Compound, System, Functional, Remark, Result
low-density amorphous structure of InGaZnO₄ at 5.53 grams per cubic centimetre, "Ga atom (bonded to 4 O at 1.84 to 1.88 Å), quenched structure 5, no defects", r2SCAN with semicore states, such values missed their lab check; a learned potential made the glass, quadrupole coupling C_Q of ⁷¹Ga 14.1 MHz
amorphous Ga2O3, "Ga atom (bonded to 4 O; 3.18 Å from the defect) at interstitial H (charge -1; as H on metal; nearest metals Ga at 1.6 Å, Ga at 2.2 Å, Ga at 2.5 Å, Ga at 2.6 Å and Ga at 3.2 Å)", LAK on r2SCAN geometries, "such values missed their lab check; a learned potential made the glass; usually not the lowest form at this charge; includes a lasting rearrangement of the glass; the sign means little, as η is near 1", quadrupole coupling C_Q of ⁷¹Ga -30.3 MHz
amorphous Ga-Zn oxide (Ga:Zn = 1:1), "Ga atom (bonded to 4 O; 3.05 Å from the defect) at an O vacancy holding two H (charge 0; as two H on metals; the missing O was bonded to 2 Ga and 2 Zn; nearest metals Ga at 1.9 Å, Zn at 2.3 Å, Zn at 2.7 Å, Zn at 3.0 Å and Ga at 3.0 Å)", LAK on r2SCAN geometries, such values missed their lab check; a learned potential made the glass, quadrupole coupling C_Q of ⁷¹Ga -25.7 MHz
amorphous In-Ga-Zn oxide (In:Ga:Zn = 2:1:1), "Ga atom (bonded to 4 O; 3.64 Å from the defect) at interstitial H (charge +1; as a hydroxyl; nearest metals In at 2.7 Å, In at 2.7 Å, In at 2.8 Å, In at 3.2 Å and Ga at 3.4 Å)", LAK on r2SCAN geometries, such values missed their lab check; a learned potential made the glass, quadrupole coupling C_Q of ⁷¹Ga -9.8 MHz
a-In–Ga–Zn–O with cation ratio In:Ga:Zn = 1:4:1, "Ga atom (bonded to 5 O; 3.58 Å from the defect) at interstitial H (charge -1; as H on metal; nearest metals Ga at 1.6 Å, Ga at 2.2 Å, Ga at 3.2 Å, Ga at 3.3 Å and In at 3.4 Å)", HSE06 on r2SCAN geometries, such values missed their lab check; a learned potential made the glass; usually not the lowest form at this charge; includes a lasting rearrangement of the glass, quadrupole coupling C_Q of ⁷¹Ga -22.8 MHz
a-In–Ga–Zn–O with cation ratio In:Ga:Zn = 2:2:1, "Ga atom (bonded to 4 O; 3.93 Å from the defect) at interstitial H (charge +1; as a hydroxyl; nearest metals Ga at 2.5 Å, Zn at 2.6 Å, In at 2.8 Å, In at 2.8 Å and In at 3.0 Å)", LAK on r2SCAN geometries, such values missed their lab check; a learned potential made the glass, quadrupole coupling C_Q of ⁷¹Ga -14.7 MHz
a-In–Ga–Zn–O with cation ratio In:Ga:Zn = 1:1:4, "Ga atom (bonded to 4 O at 1.80 to 1.85 Å), quenched structure 1, no defects", r2SCAN, such values missed their lab check; a learned potential made the glass, quadrupole coupling C_Q of ⁷¹Ga -14.6 MHz; field-gradient asymmetry η 0.66
amorphous In-Ga-Zn oxide (In:Ga:Zn = 1:3:6), "Ga atom (neighbours O at 1.85, 1.92 and 1.92 Å; H at 1.56 Å; nearest metal Zn at 2.82 Å; 1.56 Å from the defect) at an O vacancy holding one H (charge -1; as H on metal; the missing O was bonded to 1 Ga and 3 Zn; nearest metals Ga at 1.7 Å, Zn at 2.0 Å, Zn at 2.7 Å, Zn at 3.1 Å and Zn at 3.2 Å)", HSE06 on r2SCAN geometries, "such values missed their lab check; a learned potential made the glass; it may ionize in a larger cell; metals trap two of the electrons, and in HSE06 such forms are almost never as stable as charge +1", quadrupole coupling C_Q of ⁷¹Ga -20.2 MHz; field-gradient asymmetry η 0.20
a-In–Ga–Zn–O with cation ratio In:Ga:Zn = 1:3:2, "Ga atom (bonded to 4 O; 3.89 Å from the defect) at an O vacancy holding one H (charge +1; as H on metal; the missing O was bonded to 3 Ga; nearest metals Ga at 1.7 Å, Ga at 2.0 Å, Ga at 2.2 Å, Ga at 3.5 Å and Ga at 3.5 Å)", r2SCAN, such values missed their lab check; a learned potential made the glass, quadrupole coupling C_Q of ⁷¹Ga 32.8 MHz; field-gradient asymmetry η 0.14
a-In–Ga–Zn–O with cation ratio In:Ga:Zn = 3:1:2, "Ga atom (bonded to 5 O at 1.83 to 2.17 Å), quenched structure 4, no defects", LAK on r2SCAN geometries, such values missed their lab check; a learned potential made the glass, quadrupole coupling C_Q of ⁷¹Ga -21.4 MHz
a-In-Ga-O (cation ratio In:Ga = 1:5), "Ga atom (bonded to 5 O; 3.42 Å from the defect) at an O vacancy holding two H (charge +2; as one H on metal and a hydroxyl; the missing O was bonded to 3 Ga; nearest metals Ga at 2.0 Å, Ga at 2.2 Å, Ga at 2.6 Å, Ga at 3.2 Å and Ga at 3.4 Å)", LAK on r2SCAN geometries, such values missed their lab check; a learned potential made the glass, quadrupole coupling C_Q of ⁷¹Ga 10.9 MHz
a-Ga-Zn-O (cation ratio Ga:Zn = 1:5), "Ga atom (neighbours O at 1.81, 1.84 and 1.91 Å; H at 1.59 Å; nearest metal Zn at 2.87 Å; 1.59 Å from the defect) at an O vacancy holding two H (charge 0; as two H on metals; the missing O was bonded to 2 Ga and 1 Zn; nearest metals Ga at 1.7 Å, Zn at 1.9 Å, Ga at 2.9 Å, Zn at 3.4 Å and Zn at 3.6 Å)", LAK on r2SCAN geometries, such values missed their lab check; a learned potential made the glass; includes a lasting rearrangement of the glass, quadrupole coupling C_Q of ⁷¹Ga 19.6 MHz; field-gradient asymmetry η 0.23
a-In-Ga-O (cation ratio In:Ga = 1:1), "Ga atom (neighbours O at 1.81, 1.82 and 1.86 Å; H at 1.58 Å; nearest metal Ga at 2.88 Å; 1.58 Å from the defect) at an O vacancy holding one H (charge -1; as H on metal; the missing O was bonded to 3 In and 1 Ga; nearest metals In at 2.0 Å, Ga at 2.1 Å, In at 2.2 Å, In at 2.4 Å and Ga at 3.2 Å)", HSE06 on r2SCAN geometries, "such values missed their lab check; a learned potential made the glass; it may ionize in a larger cell; metals trap two of the electrons, and in HSE06 such forms are almost never as stable as charge +1", quadrupole coupling C_Q of ⁷¹Ga -8.9 MHz; field-gradient asymmetry η 0.47
a-Ga-Zn-O (cation ratio Ga:Zn = 1:2), "Ga atom (bonded to 4 O; 3.57 Å from the defect) at an O vacancy (charge 0; the missing O was bonded to 2 Ga and 2 Zn; nearest metals Ga at 1.6 Å, Ga at 1.7 Å, Zn at 2.6 Å, Zn at 2.8 Å and Zn at 3.3 Å)", r2SCAN, such values missed their lab check; a learned potential made the glass; includes a lasting rearrangement of the glass, quadrupole coupling C_Q of ⁷¹Ga 18.1 MHz; field-gradient asymmetry η 0.41
a-In–Ga–Zn–O with cation ratio In:Ga:Zn = 5:1:3, "Ga atom (bonded to 5 O; 4.00 Å from the defect) at interstitial H (charge -1; as H on metal; nearest metals In at 1.8 Å, Zn at 1.9 Å, In at 2.7 Å, Zn at 2.8 Å and Zn at 3.6 Å)", r2SCAN, such values missed their lab check; a learned potential made the glass; usually not the lowest form at this charge, quadrupole coupling C_Q of ⁷¹Ga -25.5 MHz; field-gradient asymmetry η 0.28
a-In–Ga–Zn–O with cation ratio In:Ga:Zn = 3:1:1, "Ga atom (bonded to 4 O; 3.86 Å from the defect) at interstitial H (charge -1; as H on metal; nearest metals Zn at 1.7 Å, In at 1.9 Å, In at 3.0 Å, In at 3.3 Å and Ga at 3.4 Å)", r2SCAN, such values missed their lab check; a learned potential made the glass; usually not the lowest form at this charge, quadrupole coupling C_Q of ⁷¹Ga 20.0 MHz; field-gradient asymmetry η 0.52